formula & space group & theory & VRH shear modulus G [GPa] & Young's modulus (Voigt–Reuss–Hill average) [GPa] & C$_{11}$ [GPa] & C$_{12}$ [GPa] & C$_{13}$ [GPa] & C$_{33}$ [GPa] \\
\hline
LaMn$_2$GeSi & I4mm, #107 & SevenNet-0 (machine-learned potential) & 35.01 & 93.49 & 132.7 & 88.19 & 74.12 & 118.1 \\